At the DFT-r2SCAN level, FrKI2 (space group R-3m) (+1.5% biaxial strain in the (0001) plane) shows a theoretical lowest direct band-gap energy E_dir of 4.133 eV.

According to HISS, Rb2AsCl5 (space group I4mm) (on the lattice of Rb2AsBr5) has a theoretical lowest direct band-gap energy E_dir of 4.823 eV.

According to DFT-HSE06, Ga5AlAs2Sb4 (space group P3m1) (on the lattice of Ga5AlP2Sb4) has a theoretical lowest direct band-gap energy E_dir of 0.344 eV.

At the DFT-HSE06 level, Ba2Sr2P2O (space group I4/mmm) (+1% biaxial strain in the (001) plane) shows a theoretical lowest direct band-gap energy E_dir of 1.282 eV, an energy difference ΔE with respect to the unstrained lattice of 2.021 meV/atom and an average in-plane stress (σxx + σyy)/2 (tensile > 0) of 1.119 GPa.

At the QSGW level, AsP3 (space group R3) shows a theoretical lowest direct band-gap energy E_dir of 2.124 eV.

Experiment gives CdGeP2 (I-42d) a band gap of 1.72 eV (chalcopyrite). According to PBE0, chalcopyrite CdGeP2 (space group I-42d) has a theoretical lowest direct band-gap energy E_dir of 2.339 eV.

According to PBEsol0+SOC, AgPb2Br5 (space group C2/c) (at 1 GPa) has a theoretical lowest direct band-gap energy E_dir of 3.059 eV.

At the DFT-HSE06 level, La2O2Se (space group I4/mmm) (-1% biaxial strain in the (001) plane) shows a theoretical lowest direct band-gap energy E_dir of 3.596 eV.